Calculated properties

PtAl (space group P2₁3, no. 198), free-standing [111] nanowire (d = 1.09 nm), 54-atom Al₂₇Pt₂₇ repeat unit, axial transport at 300 K; RPBE on rescaled r2SCAN geometries (remark: not checked against measurements; partly reconstructed from the ideal cut; the k-mesh may miscount a channel); ballistic conductance (Fermi level shifted by -0.2 eV): 2.21 G₀; ballistic conductance (Fermi level shifted by -0.1 eV): 2.40 G₀; ballistic conductance (Fermi level shifted by +0.1 eV): 2.39 G₀; ballistic conductance (Fermi level shifted by +0.2 eV): 2.74 G₀
Nb (space group Im-3m), free-standing 1.06 nm diameter [100] nanowire, 16 atoms per repeat, 300 K, current along the wire; PBEsol on rescaled r2SCAN geometries (remark: not checked against measurements; the k-mesh may miscount a channel; run without spin, though it may be magnetic); ballistic conductance: 11.9 G₀; ballistic conductance per cross-sectional area: 1.07 ×10¹⁵ S/m²; ratio to the bulk's ballistic conductance per area: 0.540; ratio to the bulk's conductivity (at the same constant relaxation time): 0.377
IrAl (space group Pm3̄m, no. 221), free-standing [110] nanowire (d = 0.8 nm), 16-atom Al₈Ir₈ repeat unit, axial transport at 300 K; DFT (r2SCAN) (remark: not checked against measurements); ballistic conductance: 4.46 G₀; ballistic conductance per cross-sectional area: 0.682 ×10¹⁵ S/m²; ratio to the bulk's ballistic conductance per area: 2.23; ratio to the bulk's conductivity (at the same constant relaxation time): 1.63
Au (space group Fm-3m), free-standing 0.57 nm diameter [100] nanowire, 6 atoms per repeat, 300 K, current along the wire; RPBE on rescaled r2SCAN geometries (remark: not checked against measurements; partly reconstructed from the ideal cut); ballistic conductance (Fermi level shifted by -0.2 eV): 3.00 G₀; ballistic conductance (Fermi level shifted by -0.1 eV): 3.00 G₀; ballistic conductance (Fermi level shifted by +0.1 eV): 3.00 G₀; ballistic conductance (Fermi level shifted by +0.2 eV): 3.00 G₀